Calculated properties

Calculations on the (01-1) surface of Cu5V2O10 (P-1) with r2SCAN+U+rVV10 yield a surface formation energy of 0.81 J/m2.
Calculations on the (210) surface of CNSF5 (Pnma) with r2SCAN+rVV10 yield a surface formation energy of 0.10 J/m2.
Calculations on wolframite-type InNbO4 with an optimally tuned hybrid (PBE-based, with a spin-orbit correction) yield a computed direct–fundamental bandgap difference (optimally tuned hybrid functional) of 0.13 eV.
Calculations on a (3 1 0)-oriented surface of Hf6Zr3N (Cmc21) with r2SCAN yield an E_vac − E_F of 3.28 eV.